compound, symmetry, case, method, result
iridium aluminum silicide Ir19Al14Si28, "I4/mmm, #139", -, r2SCAN, atomic volume 15.0 A^3/atom
BeZnGa2As2Te2, "P2, #3", (120) facet, r2SCAN, E_surf 0.54 J/m²
CuZn2Al intermetallic, "Pmm2, #25", -, r2SCAN, density ρ 6.77 g cm⁻³; energy above the convex hull of competing phases 65 meV/atom; cohesive energy of the solid 2.67 eV atom⁻¹; total DOS at the Fermi energy 0.19 per eV per atom
Ni3GaGe4Si, Imm2, -, revTPSS, density ρ 7.14 g cm⁻³; total DOS at the Fermi energy 0.30 per eV per atom
sodium scandium telluride NaScTe2, "R-3m, #166", -, "the study of doping limits (r²SCAN, against HSE06's band edges)", "Fermi-level limit for hole doping, measured upward from the top of the valence band -0.43 eV; n-type doping limit below the conduction band minimum -0.44 eV"
PdRuSbTe3, P21, (100) surface, r²SCAN+rVV10, E_surf 0.88 J/m²
Pd5Bi intermetallic, "P-3m1, #164", -, r2SCAN, ΔEf -0.18 eV atom⁻¹
AsS2, "C222_1, #20", -, r²SCAN+rVV10, atomic volume 26.6 A^3/atom
BiGaTeO6, "P-31c, #163", -, r2SCAN, modulus of elasticity in shear 70 GPa; elastic modulus 181 GPa
thallium copper scandium sulfide Tl5Cu4Sc10S20, "P-1, #2", -, r²SCAN+rVV10, bulk modulus B 64 GPa
Mg4TiGe3As8, "P-4, #81", -, r2SCAN, ΔEf -0.41 eV atom⁻¹
Co4Ga3Ge, R-3m, -, r2SCAN, bulk modulus B 184 GPa
AlPS4, "I-4, #82", point defect H_i, "r²SCAN, against HSE06's band edges", "donor ionisation energy (EC − ED) 1.26 eV; acceptor level above the VBM 2.28 eV; deepest defect level measured from the nearest band edge 1.26 eV; ΔE_form(H_i, q = +1) at the VBM -0.37 eV"
KGa3Ge, I4mm, -, r²SCAN+rVV10, density ρ 5.00 g cm⁻³; cohesive energy of the solid 3.01 eV atom⁻¹; total DOS at the Fermi energy 0.193 per eV per atom
NaIrSn2 intermetallic, "Cmcm, #63", -, rev-vdW-DF2, net spin moment 0.00 μB per atom
MgB2C2, "Pnnm, #58", -, HSE06, ΔEf -0.17 eV atom⁻¹